We ran scalar-relativistic ωB97M-V on an isolated pair of neutral As and Ta atoms (lowest electronic state found, relative to the separate atoms) (remark: not checked against measurements) and found that its energy relative to the separated atoms at R = 0.35 Å is 8312.8 eV, its energy relative to the separated atoms at R = 0.4 Å is 5634.5 eV, its energy relative to the separated atoms at R = 0.45 Å is 3957.4 eV, its energy relative to the separated atoms at R = 0.5 Å is 2847.1 eV, its energy relative to the separated atoms at R = 0.6 Å is 1504.0 eV and its energy relative to the separated atoms at R = 0.7 Å is 825.6 eV. When a single gas-phase pair of neutral Rb and Ir atoms (lowest state found, E(AB) − E(A) − E(B)) is calculated with scalar-relativistic Hartree-Fock (remark: not checked against measurements; lacks spin-orbit coupling, which matters here), the energy relative to the separated atoms at R = 1.8 Å is 8.006 eV, the energy relative to the separated atoms at R = 2 Å is 3.921 eV, the energy relative to the separated atoms at R = 2.2 Å is 2.041 eV and the energy relative to the separated atoms at R = 2.4 Å is 0.979 eV. When a single gas-phase pair of neutral C and Na atoms (lowest state found, E(AB) − E(A) − E(B)) is calculated with scalar-relativistic r2SCAN (remark: not checked against measurements), the energy relative to the separated atoms at R = 0.7 Å is 65.90 eV, the energy relative to the separated atoms at R = 0.8 Å is 41.36 eV, the energy relative to the separated atoms at R = 0.9 Å is 27.12 eV, the energy relative to the separated atoms at R = 1 Å is 18.57 eV, the energy relative to the separated atoms at R = 1.1 Å is 13.05 eV and the energy relative to the separated atoms at R = 1.2 Å is 9.227 eV. When a single gas-phase pair of neutral Be and Tc atoms (lowest state found, E(AB) − E(A) − E(B)) is calculated with scalar-relativistic ωB97M-V (remark: not checked against measurements), the energy relative to the separated atoms at R = 1.4 Å is 4.010 eV, the energy relative to the separated atoms at R = 1.5 Å is 2.113 eV, the energy relative to the separated atoms at R = 1.6 Å is 0.830 eV, the energy relative to the separated atoms at R = 1.8 Å is -0.458 eV and the energy relative to the separated atoms at R = 2 Å is -0.736 eV. When an isolated pair of neutral Ne and Y atoms (lowest electronic state found, relative to the separate atoms) is calculated with scalar-relativistic CCSD(T) (remark: not checked against measurements), the energy relative to the separated atoms at R = 0.3 Å is 3079.9 eV, the energy relative to the separated atoms at R = 0.35 Å is 2098.2 eV, the energy relative to the separated atoms at R = 0.4 Å is 1486.2 eV, the energy relative to the separated atoms at R = 0.45 Å is 1089.8 eV, the energy relative to the separated atoms at R = 0.5 Å is 819.4 eV and the energy relative to the separated atoms at R = 0.6 Å is 472.8 eV. We ran scalar-relativistic PBE0 on an isolated pair of neutral K and Ti atoms (lowest electronic state found, relative to the separate atoms) (remark: not checked against measurements) and found that its energy relative to the separated atoms at R = 0.2 Å is 8074.7 eV, its energy relative to the separated atoms at R = 0.25 Å is 5153.0 eV, its energy relative to the separated atoms at R = 0.3 Å is 3389.8 eV, its energy relative to the separated atoms at R = 0.35 Å is 2321.2 eV, its energy relative to the separated atoms at R = 0.4 Å is 1639.4 eV and its energy relative to the separated atoms at R = 0.45 Å is 1188.3 eV. We ran scalar-relativistic MP2 on a single gas-phase pair of neutral F and Ni atoms (lowest state found, E(AB) − E(A) − E(B)) (remark: not checked against measurements; less sure, as one determinant describes the pair poorly) and found that its energy relative to the separated atoms at R = 1.5 Å is -3.870 eV. When a single gas-phase pair of neutral Pd and Sn atoms (lowest state found, E(AB) − E(A) − E(B)) is calculated with scalar-relativistic MP2 (remark: not checked against measurements), the energy relative to the separated atoms at R = 1.3 Å is 68.98 eV, the energy relative to the separated atoms at R = 1.4 Å is 43.12 eV, the energy relative to the separated atoms at R = 1.5 Å is 26.11 eV, the energy relative to the separated atoms at R = 1.6 Å is 15.03 eV, the energy relative to the separated atoms at R = 1.8 Å is 3.339 eV and the energy relative to the separated atoms at R = 2 Å is -1.241 eV. We ran scalar-relativistic Hartree-Fock on a single gas-phase pair of neutral Li and W atoms (lowest state found, E(AB) − E(A) − E(B)) (remark: not checked against measurements; lacks spin-orbit coupling, which matters here) and found that its energy relative to the separated atoms at R = 0.7 Å is 127.0 eV, its energy relative to the separated atoms at R = 0.8 Å is 79.78 eV, its energy relative to the separated atoms at R = 0.9 Å is 51.12 eV, its energy relative to the separated atoms at R = 1 Å is 33.37 eV, its energy relative to the separated atoms at R = 1.1 Å is 22.43 eV and its energy relative to the separated atoms at R = 1.2 Å is 15.76 eV. When a single gas-phase pair of neutral N and K atoms (lowest state found, E(AB) − E(A) − E(B)) is calculated with scalar-relativistic ωB97M-V (remark: not checked against measurements), the energy relative to the separated atoms at R = 0.35 Å is 894.2 eV, the energy relative to the separated atoms at R = 0.4 Å is 647.0 eV, the energy relative to the separated atoms at R = 0.45 Å is 485.1 eV, the energy relative to the separated atoms at R = 0.5 Å is 372.6 eV, the energy relative to the separated atoms at R = 0.6 Å is 220.8 eV and the energy relative to the separated atoms at R = 0.7 Å is 126.4 eV. When an isolated pair of neutral Kr and Pb atoms (lowest electronic state found, relative to the separate atoms) is calculated with scalar-relativistic Hartree-Fock (remark: not checked against measurements), the energy relative to the separated atoms at R = 0.8 Å is 690.2 eV, the energy relative to the separated atoms at R = 0.9 Å is 429.8 eV and the energy relative to the separated atoms at R = 1 Å is 274.2 eV. We ran scalar-relativistic CCSD(T) on an isolated pair of neutral Ar and Mn atoms (lowest electronic state found, relative to the separate atoms) (remark: not checked against measurements) and found that its energy relative to the separated atoms at R = 0.25 Å is 5422.6 eV, its energy relative to the separated atoms at R = 0.3 Å is 3552.9 eV, its energy relative to the separated atoms at R = 0.35 Å is 2408.0 eV, its energy relative to the separated atoms at R = 0.4 Å is 1676.0 eV, its energy relative to the separated atoms at R = 0.45 Å is 1204.4 eV and its energy relative to the separated atoms at R = 0.5 Å is 893.9 eV. We ran scalar-relativistic ωB97M-V on a single gas-phase pair of neutral Ga and Os atoms (lowest state found, E(AB) − E(A) − E(B)) (remark: not checked against measurements; lacks spin-orbit coupling, which matters here) and found that its energy relative to the separated atoms at R = 1 Å is 173.4 eV, its energy relative to the separated atoms at R = 1.1 Å is 108.7 eV, its energy relative to the separated atoms at R = 1.2 Å is 68.88 eV, its energy relative to the separated atoms at R = 1.3 Å is 44.05 eV, its energy relative to the separated atoms at R = 1.4 Å is 28.14 eV and its energy relative to the separated atoms at R = 1.5 Å is 17.32 eV. When an isolated pair of neutral Sc and Re atoms (lowest electronic state found, relative to the separate atoms) is calculated with scalar-relativistic LDA (remark: not checked against measurements; lacks spin-orbit coupling, which matters here), the energy relative to the separated atoms at R = 1 Å is 126.1 eV, the energy relative to the separated atoms at R = 1.1 Å is 74.73 eV, the energy relative to the separated atoms at R = 1.2 Å is 43.30 eV, the energy relative to the separated atoms at R = 1.3 Å is 23.72 eV, the energy relative to the separated atoms at R = 1.4 Å is 11.67 eV and the energy relative to the separated atoms at R = 1.5 Å is 4.521 eV. We ran scalar-relativistic PBE0 on a single gas-phase pair of neutral Ca and Ba atoms (lowest state found, E(AB) − E(A) − E(B)) (remark: not checked against measurements; the basis may hold a barely bound electron too tightly) and found that its energy relative to the separated atoms at R = 0.6 Å is 1053.4 eV. When a single gas-phase pair of neutral S and Ni atoms (lowest state found, E(AB) − E(A) − E(B)) is calculated with scalar-relativistic ωB97M-V (remark: not checked against measurements), the energy relative to the separated atoms at R = 0.5 Å is 857.6 eV, the energy relative to the separated atoms at R = 0.6 Å is 492.6 eV, the energy relative to the separated atoms at R = 0.7 Å is 273.5 eV, the energy relative to the separated atoms at R = 0.8 Å is 152.9 eV, the energy relative to the separated atoms at R = 0.9 Å is 88.85 eV and the energy relative to the separated atoms at R = 1 Å is 53.80 eV.